Task: estimate the PBE result for CdO2Zn (space group R-3m).
Answer: energy relative to the Pmc21 structure 94.32 meV/atom

Task: estimate the PBE result for CuAu-ordered AlAs2Ga (space group P-4m2) (remark: doubtful: it includes the strain energy of another functional's geometry).
Answer: energy relative to the Pmc21 structure -9.20 meV/atom